YScI6 (space group C2) by r2SCAN+rVV10 => NN Sc–I separation 2.89 angstrom, NN Y–I separation 3.01 angstrom